Crystal; Space group; Case; Method; Remark; Result
Ag2SrSeTe; P3m1, No. 156; biaxially strained by +3% in the (10-10) plane, cell otherwise fixed; rev-vdW-DF2; -; "strain energy per atom 14.74 meV atom⁻¹; mean in-plane stress (negative in compression) 2.680 GPa"
Co4IrTa; F-43m, No. 216; -; DFT-r2SCAN; doubtful; lowest optical phonon frequency at Γ (imaginary shown as negative) 116.7 cm⁻¹